DFT results

## Ga$_{7}$AlAs$_{8}$ [F$\bar{4}$3m], silicon in an interstitial position ($\mathrm{Si_{i}}$), an ordered alloy, with the pure elements as reservoirs
r²SCAN with HSE06 band edges results
remark: a lower state may be missing; not checked against measurements
formation energy with Fermi level in mid gap: 4.08 eV
most stable charge with Fermi level in mid gap: 2 e

## InAl3As4 [P-43m], interstitial Cl, an ordered alloy, with the pure elements as reservoirs
r²SCAN with HSE06 band edges results
remark: a lower state may be missing; not checked against measurements
formation energy with Fermi level in mid gap: 1.25 eV
most stable charge with Fermi level in mid gap: -1 e

## rutile GeO2 [P42/mnm], Ba on Ge's site, with the pure elements as reservoirs
DFT-HSE06 results
remark: not checked against measurements
formation energy with Fermi level in mid gap: 7.72 eV
most stable charge with Fermi level in mid gap: -1 e
formation energy with Fermi level at valence band top (charge 0): 8.42 eV
formation energy with Fermi level at valence band top (charge -1): 9.61 eV
formation energy with Fermi level at valence band top (charge -2): 11.56 eV

## Al$_{4}$Sb$_{3}$As [P$\bar{4}$3m], bismuth dopant on an arsenic site ($\mathrm{Bi_{As}}$), an ordered alloy, with the pure elements as reservoirs
DFT-HSE06 results
remark: not checked against measurements
formation energy with Fermi level in mid gap: 1.05 eV
most stable charge with Fermi level in mid gap: 0.00 e
formation energy with Fermi level at valence band top (charge 0): 1.05 eV